{"formula": "α-cristobalite SiO2(101) with a single-silanol surface concentration of 4.9 × 10¹⁴ cm⁻²", "case": "reaction O-H* + TiBr4 → O-TiBr3* + HBr (first ligand exchange), 1.63 nm² cell", "xc": "transition-state theory on rev-vdW-DF2//r2SCAN+rVV10", "remark": "r2SCAN+rVV10 missed its lab check on barriers", "log10 of the rate of crossing the barrier in s⁻¹ (from the gas at 1 Torr, per free site, 100 °C)": 0.1, "log10 of the rate of crossing the barrier in s⁻¹ (from the gas at 1 Torr, per free site, 200 °C)": 0.0, "log10 of the rate of crossing the barrier in s⁻¹ (from the gas at 1 Torr, per free site, 300 °C)": -0.1, "log10 of the rate of crossing the barrier in s⁻¹ (from the gas at 1 Torr, per free site, 400 °C)": -0.1, "log10 of the rate constant of crossing the barrier in s⁻¹ (from the adsorbed state, 100 °C)": 5.5, "log10 of the rate constant of crossing the barrier in s⁻¹ (from the adsorbed state, 200 °C)": 6.9}